## ZnSiSbAs [Cc]
a calculation of effective masses (r2SCAN on HSE06's structure, without spin-orbit coupling) results
mean hole mass: 0.27 mₑ
density-of-states mass of the electrons: 0.48 mₑ
electron mass in the lightest direction: 0.17 mₑ
electron mass in the heaviest direction: 0.37 mₑ
electrons' distance to the next band at their edge: 0.04 eV
density-of-states mass of the holes: 0.30 mₑ

## ZrTe2I2 [C2/m]
r2SCAN+rVV10, averaged at 300 K results
mean hole mass: 1.45 mₑ

## CuTeI [P21/c]
r2SCAN+rVV10, averaged at 300 K results
mean hole mass: 1.32 mₑ

## AsTeI [C2/m]
r2SCAN+rVV10, averaged at 300 K results
mean hole mass: 0.98 mₑ

## Bi2TlCsS4 [P2/m]
r2SCAN, averaged at 300 K results
mean hole mass: 0.58 mₑ

## LiAlO2 [I-42d]
a calculation of effective masses (r2SCAN on HSE06's structure, without spin-orbit coupling) results
mean hole mass: 5.79 mₑ
density-of-states mass of the electrons: 0.48 mₑ
electron mass in the lightest direction: 0.45 mₑ
electron mass in the heaviest direction: 0.50 mₑ
electrons' distance to the next band at their edge: 1.51 eV
density-of-states mass of the holes: 13.61 mₑ

## half-Heusler BiRhZr
r2SCAN+rVV10, averaged at 300 K results
mean hole mass: 0.53 mₑ

## TlHS [Cmc21]
a calculation of effective masses (r2SCAN on HSE06+D3's structure, without spin-orbit coupling) results
mean hole mass: 0.43 mₑ
density-of-states mass of the electrons: 0.58 mₑ
electron mass in the lightest direction: 0.31 mₑ
electron mass in the heaviest direction: 0.42 mₑ
electrons' distance to the next band at their edge: 0.31 eV
density-of-states mass of the holes: 0.78 mₑ

## TaCu2KSe4 [Ama2]
r2SCAN+rVV10, averaged at 300 K results
mean hole mass: 1.20 mₑ

## SnGa2SrO6 [C2/m]
a calculation of effective masses (r2SCAN on HSE06's structure, without spin-orbit coupling) results
mean hole mass: 4.61 mₑ
density-of-states mass of the electrons: 0.37 mₑ
electron mass in the lightest direction: 0.33 mₑ
electron mass in the heaviest direction: 0.46 mₑ
electrons' distance to the next band at their edge: 3.40 eV
density-of-states mass of the holes: 13.44 mₑ

## Bi4I3Br [Cmc21]
r2SCAN+rVV10, averaged at 300 K results
mean hole mass: 0.86 mₑ

## ZnSnN2 [Pmc21]
a calculation of effective masses (r2SCAN on HSE06's structure, without spin-orbit coupling) results
mean hole mass: 1.30 mₑ
density-of-states mass of the electrons: 0.08 mₑ
electron mass in the lightest direction: 0.08 mₑ
electron mass in the heaviest direction: 0.09 mₑ
electrons' distance to the next band at their edge: 2.58 eV
density-of-states mass of the holes: 1.67 mₑ